Simulation summary

Crystal; Functional; Remark; Thermochemical onset at 0 K [eV]
gas-phase dissociative ionization e⁻ + AlHEt2 → AlHEt + C2H5⁺ + 2 e⁻; CCSD(T)//ωB97X-D3(BJ); not checked against measurements; 11.36
gas-phase dissociative electron attachment e⁻ + SiCpH → SiH + Cp⁻; CCSD(T)//ωB97X-D3(BJ); not checked against measurements; 1.26